Calculated properties

We ran DFT-LDA on Ir3Sc4 (R-3m) (remark: doubtful: it includes the strain energy of another functional's geometry) and found that its formation energy from the elements is -0.9 eV atom⁻¹.
We ran DFT-LDA on TaNb3Au8 (Immm) (remark: doubtful: it includes the strain energy of another functional's geometry) and found that its formation energy from the elements is -0.1 eV atom⁻¹.
When BC3V6 (R3) (on the lattice of V6C3N) is calculated with DFT (PBEsol), the D(E) averaged from about 0.2 eV below to about 0.2 eV above E_F is 0.512 states/eV per atom.
When Cd2Hg5S4Se3 (R3m) is calculated with r2SCAN meta-GGA, the formation energy from the elements is -0.4 eV atom⁻¹.